First-principles data

According to harmonic transition-state theory on optB88-vdW//rev-vdW-DF2, the decomposition of surface-bound Si2H6 to surface-bound SiH3SiH2 and H on Mo(110) with 8.9 coadsorbed Cl atoms per nm² (1.12 nm² cell) (remark: the same calculation in rev-vdW-DF2 missed its lab check on clean surfaces' barriers; the layer rearranges into a higher form than its reference, and a lower one may exist; the barrier may be far too high, as the top wasn't joined to the reactant; getting through the layer probably has a higher barrier; no saddle, as the path falls straight to the products) has a log10 of the reactive sticking probability at 300 °C, assuming no blocking by the layer of -8.9.
At the harmonic transition-state theory on RPBE//rev-vdW-DF2 level, the decomposition of surface-bound HCOOH to surface-bound COOH and H on Ru(0001) with 9.8 coadsorbed CO per nm² (1.02 nm² cell) (remark: any barrier to entering the layer is left out) shows a log10 of the reactive sticking probability at 300 °C, assuming no blocking by the layer of -15.3.